mercury(II) metavanadate (C2/m, no. 12), (201)-oriented surface; r2SCAN+rVV10; surface energy 0.5 J/m2
Cd5O2(PO4)2 (P21/c, no. 14), (10-2)-oriented surface; r2SCAN+rVV10; surface energy 1.1 J/m2
TiTaN2 (P-6m2, no. 187), (10-11)-oriented surface; r2SCAN; surface energy 2.6 J/m2
KCdZn2(BO3)2F (P-31c, no. 163), (0001)-oriented surface; r2SCAN; surface energy 0.4 J/m2
BaCoGaGe2 (I4mm, no. 107), (100)-oriented surface; r2SCAN; surface energy 0.7 J/m2
Tl2HfO3 (Pnma), (100) surface; r2SCAN+rVV10; surface energy 0.5 J/m2
cubic pyrochlore scandium digermanate, (331)-oriented surface; r2SCAN (remark: may be polar); surface energy 1.6 J/m2
Cu3SbSe3 (Pnma), (230) surface; r2SCAN+rVV10; surface energy 0.5 J/m2